Within HSE06 hybrid DFT, tetragonal Al₆TaV (P4/mmm) (remark: doubtful: it includes the strain energy of another functional's geometry) is found to have a formation enthalpy of -0.39 eV per atom.

tetragonal Cr₅Ge₂Mo (P4̄m2) was studied in SevenNet-l3i5 (machine-learned potential), where its formation enthalpy equals -0.16 eV per atom.

Within DFT-LDA, tetragonal Cu₄Ni (I4/m) (remark: doubtful: it includes the strain energy of another functional's geometry) is found to have a formation enthalpy of 0.03 eV per atom.

tetragonal BCPdY (P4/nmm) was studied in HSE06 hybrid DFT (remark: doubtful: it includes the strain energy of another functional's geometry), where its formation enthalpy equals -0.64 eV per atom.

tetragonal Cu₂Sc₂Zn (P4/mbm) was studied in MACE-MPA-0 (machine-learned potential), where its formation enthalpy equals -0.27 eV per atom.

Mg2La4IrRh5Ga8 (Fmm2) was studied in r2SCAN meta-GGA, where its formation enthalpy equals -0.74 eV per atom.

Within r2SCAN meta-GGA, Ca2PtO4 (Pbam) is found to have a formation enthalpy of -2.24 eV per atom.

hexagonal FePTi (P6̄2m) was studied in HSE06 hybrid DFT (remark: doubtful: it includes the strain energy of another functional's geometry), where its formation enthalpy equals -0.70 eV per atom.

WIr3 (Pmmn) was studied in HSE06 hybrid DFT (remark: doubtful: it includes the strain energy of another functional's geometry), where its formation enthalpy equals -0.39 eV per atom.

Within r2SCAN meta-GGA, tetragonal AgAuZr₂ (I4/mmm) is found to have a formation enthalpy of -0.27 eV per atom.

monoclinic AlF₆In₂ (C2/m) was studied in DFT (PBEsol), where its formation enthalpy equals -2.67 eV per atom.

Within MACE-MPA-0 (machine-learned potential), orthorhombic LiSSeTl (I2₁2₁2₁) is found to have a formation enthalpy of -0.63 eV per atom.